First-principles data

r2SCAN gives Sc5TiPd6 (space group Immm, No. 71) a shortest Ti–Pd distance of 2.70 Å and a shortest Sc–Pd distance of 2.79 Å.